Simulation summary

| Formula | System | Theory | Remark | Result |
|---|---|---|---|---|
| Cr-substituted m-phase Hf0.5Zr0.5O2 (P21/c) with a Cr cation fraction of 18.8% and a compensating O-vacancy fraction of 4.69% | stress-free, one quasi-random Hf13Zr13Cr6O61 cell | HSE | not checked against measurements | calculated band-gap energy (counting any defect levels) 3.7 eV |
| 4H-silicon carbide | Y(Si) center, 4H polytype, charge -1, on the Si site with 4 C at 1.88 to 1.89 Å, atom: Si with 4 C at 1.81 to 1.93 Å, 3.1 Å from the defect | r²SCAN | - | ground-state q_Bader(Si) 2.74 e; Δq_Bader(Si) relative to the pristine bulk 0.01 e |
| tetragonal germanium dioxide | (F(O)–N(O)) defect complex, in its lowest form at each charge | HSE | not checked against measurements | minimum principal component of the elastic dipole tensor for q = 0 (positive = expansive) 1.4 eV; P2 (q = 0), elastic dipole tensor eigenvalue with P1 ≤ P2 ≤ P3 (positive for expansion) 6.2 eV; largest eigenvalue of the defect force-dipole tensor at charge 0 (positive when the defect expands the lattice) 9.6 eV |
| hydroxylated α-Al2O3(0001), with 15.3 bridging OH per nm² | band of the skeletal bend at CH bonded to two C and Hf (the lower in wavenumber of 2 such; one mode per cell) at the reacting site after the step O-H* + Hf(MeCp)2Me(OMe) → O-Hf(MeCp)2(OMe)* + CH4, 1.4 nm² cell | r2SCAN+rVV10 | such values missed their lab check in r2SCAN+rVV10; the product may have lower forms | harmonic vibrational frequency 623 cm⁻¹ |
| the gas-phase dissociative ionization e⁻ + 1,4-C6H4(NH2)2 → C6H6N⁺ (SMILES Nc1cc[c]cc1) + NH2 + 2 e⁻ | parent molecule: 1,4-diaminobenzene | ωB97M-V//ωB97X-D3(BJ) | - | thermochemical onset at 0 K 12.00 eV |
| the gas-phase dissociative ionization e⁻ + Al(SH) → Al⁺ + SH + 2 e⁻ | - | ωB97M-V//ωB97X-D3(BJ) | not checked against measurements | thermochemical onset at 0 K 9.63 eV |
| freestanding (110)-oriented tetragonal ZrO2 (P42/nmc) thin film with a thickness of 4 cation layers | indexed on a 3.6 × 3.6 × 5.2 Å cell, in-plane lattice relaxed, with areas as cut, bare, held to its symmetry | r2SCAN+rVV10 | not checked against measurements; keeps its phase only while its symmetry is held | specific surface energy (mean of both faces) 2.3 J m⁻²; E − E(bulk monoclinic P21/c) 998.3 meV per cation; magnitude of the vacuum-level step across the film 0.00 eV |
| amorphous In-Ga-Zn-O (In:Ga:Zn = 2:3:1) | O atom (bonded to 2 Ga and 1 Zn at 1.84 to 1.94 Å), defect-free, quenched sample 1 | r²SCAN | such values missed their lab check; a learned potential made the glass | ¹⁷O quadrupole coupling constant (C_Q) 4.69 MHz; quadrupolar asymmetry 0.53 |
| a Ge dangling bond (backed by three Ge) near the interface of HfO2 on Ge(001) | 0.4 Å into the Ge from interface 1, the upper (001) face of Ge against HfO2, Fermi level at the VBM of Ge, against H2 molecules | HSE | one site in one model; not checked against measurements | E^f (q = 0), H-passivated site as reference 0.51 eV; E^f (q = -1), H-passivated site as reference 0.59 eV |
| LaCl3(10-10) | reaction La(CO)2* + 3 Cl* → La vacancy + LaCl3(CO)2(g) at a top La atom (originally bonded to 8 Cl), 1.96 nm² cell | HSE06-D3(BJ)//r2SCAN+rVV10 | not checked against measurements; a state may be metastable | energy cost of releasing the etch product from the surface into the gas phase 4.75 eV |
| monoclinic (P21/c) HfO2 with Mg on 3.12% of the cation sites and compensating vacancies on 1.56% of the O sites | clamped to the polar phase's (001) plane at +1% biaxial strain, in its own lowest orientation, one quasi-random Hf31MgO63 cell | r2SCAN+rVV10 | - | mass per unit volume 9.912 g/cc; effective polar phonon frequency ω_eff 336 cm⁻¹ |
| the gas-phase ion-pair formation e⁻ + Nb(OH)3 → Nb(OH)2⁺ + OH⁻ + e⁻ | - | PBE0-D3(BJ)//ωB97X-D3(BJ) | not checked against measurements; a ground state's spin is unsure | thermochemical onset at 0 K 9.74 eV |